First-principles data

crystal, system, method, remark, result
oxygen interstitial (O_i) in amorphous Ga-Zn oxide with Ga:Zn = 1:1, "at a site where it rests at charge 0 as a peroxide ion, with O bonded to Ga at 1.98 Å, Zn at 2.15 Å, and O bonded to Ga at 1.92 Å, Zn at 1.98 Å, Zn at 2.15 Å", DD-PBE0, "a learned potential made the glass; not checked against measurements, and a related check on crystals missed; one site in one model", transition level below conduction band (0/-2) 1.85 eV; transition level above valence band (0/-2) 2.38 eV
doubly H-occupied O vacancy in a-InGaZnO4 (quench rate 270×10¹² K/s), mean across sites, HSE06, a learned potential made the glass; not checked against measurements; the RPA puts such levels lower in energy, "transition level below conduction band (+2/0) -0.52 eV; transition level below conduction band (+2/0, after any downhill hop at each charge) -0.44 eV"